When a MgPtPdGe(110) slab in #216 (thickness t = 6.6 Å) is calculated with HSE06 (remark: doubtful: it includes the strain energy of another functional's geometry), the γ_surf is 0.9 J m-2.
When the (11-20) surface of MgCd3STe3 in R3m (11.2 Å film) is calculated with PET-OMat-S (machine-learned potential), the γ_surf is 0.2 J m-2.
When the (100) surface of Ti4Nb4Zn in I4/mmm (14.0 Å film) is calculated with r2SCAN, the γ_surf is 2.2 J m-2.
We ran r2SCAN+D3(BJ)-ATM on the (110) surface of Cs2TlRuF6 in Fm-3m (13.0 Å film) and found that its γ_surf is 0.2 J m-2.
We ran PET-OMat-S (machine-learned potential) on an YbRu2Si2(100) slab in #139 (thickness t = 6.2 Å) and found that its γ_surf is 2.2 J m-2.
We ran HSE06 on a La3In2Ga2(010) slab in #12 (thickness t = 8.3 Å) (remark: doubtful: it includes the strain energy of another functional's geometry) and found that its γ_surf is 1.0 J m-2.
When the (110) surface of Pd8Si2S in C2/m (11.5 Å film) is calculated with HSE06 (remark: doubtful: it includes the strain energy of another functional's geometry), the γ_surf is 1.3 J m-2.
When a RaAs2O6(10-11) slab in #162 (thickness t = 7.0 Å) is calculated with BEEF-vdW (remark: doubtful: it includes the strain energy of another functional's geometry), the γ_surf is 0.4 J m-2.
We ran r2SCAN on the (0001) surface of MgPd6Ga8 in R-3 (10.3 Å film) and found that its γ_surf is 1.2 J m-2.
We ran PBEsol on an AlBAs2(11-20) slab in #160 (thickness t = 7.3 Å) and found that its γ_surf is 0.6 J m-2.
We ran MS1 on the (101) surface of Ag2Cu3 in P4/mmm (8.3 Å film) (remark: doubtful: it includes the strain energy of another functional's geometry) and found that its γ_surf is 1.4 J m-2.
When a Mg2La3Ag(110) slab in #123 (thickness t = 11.0 Å) is calculated with r2SCAN+SOC (remark: doubtful: it includes the strain energy of another functional's geometry), the γ_surf is 0.9 J m-2.
We ran vdW-DF-cx on a La3NPBi(010) slab in #11 (thickness t = 4.3 Å) (remark: doubtful: it includes the strain energy of another functional's geometry) and found that its γ_surf is 0.9 J m-2.
When a Sr3Ca4(001) slab in #139 (thickness t = 15.1 Å) is calculated with r2SCAN, the γ_surf is 0.4 J m-2.
We ran r2SCAN+rVV10 on an Y3Rh2In(110) slab in #123 (thickness t = 9.5 Å) (remark: doubtful: it includes the strain energy of another functional's geometry) and found that its γ_surf is 1.3 J m-2.
When a CdGa2SnO6(001) slab in #15 (thickness t = 8.3 Å) is calculated with r2SCAN, the γ_surf is 1.2 J m-2.
We ran r2SCAN on a SrTe(11-20) slab in #194 (thickness t = 11.5 Å) and found that its γ_surf is 0.6 J m-2.
We ran r2SCAN on a LiMnF4(010) slab in #14 (thickness t = 4.6 Å) and found that its γ_surf is 0.4 J m-2.
We ran HSE06 on a HfFe4Ge6(001) slab in #121 (thickness t = 13.0 Å) (remark: doubtful: it includes the strain energy of another functional's geometry) and found that its γ_surf is 2.0 J m-2.
We ran HSE12s on an ordered LaIn0.25Ga0.75(11-20) slab in #166 (thickness t = 10.6 Å) (remark: doubtful: it includes the strain energy of another functional's geometry) and found that its γ_surf is 0.9 J m-2.
We ran HISS on a Zn2SnSiAs4(100) slab in #121 (thickness t = 5.7 Å) (remark: doubtful: it includes the strain energy of another functional's geometry) and found that its γ_surf is 0.8 J m-2.
We ran vdW-DF2 on a NbVMn2(110) slab in #123 (thickness t = 6.2 Å) (remark: doubtful: it includes the strain energy of another functional's geometry) and found that its γ_surf is 2.2 J m-2.
When a Mg3Pd3Ga2(110) slab in #63 (thickness t = 7.7 Å) is calculated with r2SCAN+rVV10, the γ_surf is 1.3 J m-2.
When a Cu2In2Sb(010) slab in #12 (thickness t = 11.5 Å) is calculated with PBEsol, the γ_surf is 0.8 J m-2.